| formula | symmetry | case | method | remark | formation energy from the elements [eV atom⁻¹] | experimental value |
|---|---|---|---|---|---|---|
| Fe3O2F4 | Pmn21 | - | RPBE | not the ground state; doubtful: it includes the strain energy of another functional's geometry | -1.77 | - |
| magnesium manganese chloride (MgMnCl4) | - | 2D sheet | PW91 | doubtful: it includes the strain energy of another functional's geometry | -1.54 | - |
| zirconium tungsten silicide (ZrWSi4) | No. 12 | - | PET-MAD-S 1.6 (machine-learned potential) | - | -0.32 | - |
| titanium iron tin carbide (Ti2Fe4SnC) | No. 166 | - | PBEsol | - | 0.09 | - |
| cobalt platinum silicide (Co3PtSi8) | No. 47 | - | r2SCAN | doubtful: it includes the strain energy of another functional's geometry | -0.41 | - |
| cadmium zinc tin antimonide (CdZnSn2Sb4) | No. 39 | - | MACE-MPA-0 (machine-learned potential) | - | -0.03 | - |
| Ni6GeSi5 | No. 25 | - | r2SCAN | doubtful: it includes the strain energy of another functional's geometry | -0.36 | - |
| zinc fluoride | No. 60 | - | SevenNet-0 (machine-learned potential) | - | -2.27 | ZnF2 (P42/mnm): formation enthalpy = -764.4 kJ/mol (298 K, fluorine bomb calorimetry) |